Computed values

compound & case & method & remark & BE(C 1s) relative to E_vac of the surface prior to adsorption (single-line experimental calibration) [eV] \\
\hline
amorphous SiO2 with 4.1 OH groups/nm² & C atom (in C3H7AlO; bonded to H, O and 2 C) of the adsorbed product of the step O-H* + O-AlMe(OiPr)* → (O)2Al(OiPr)* + CH4 (earlier: AlMe2(OiPr) monomer binds at O-H and loses Me as CH4), adsorbed at a surface density of 0.69 × 10¹⁴ per cm² & r2SCAN ΔSCF on r2SCAN+rVV10 geometries & its lab check passed, but had no case like this; one small patch, and a learned potential made the glass; the surface is metastable, as it has a lower form; the product may have lower forms & 292.49 \\